According to GGA-PBEsol, the (010) facet of Li2Ga2Se3S [Cm, no. 8] (film thickness 9.8 Å) has an electron affinity (EA) of 4.42 eV. According to r²SCAN, the (11-20) facet of ordered Cd0.5Zn0.5O [P3m1, no. 156] (film thickness 10.1 Å) has an electron affinity (EA) of 4.77 eV.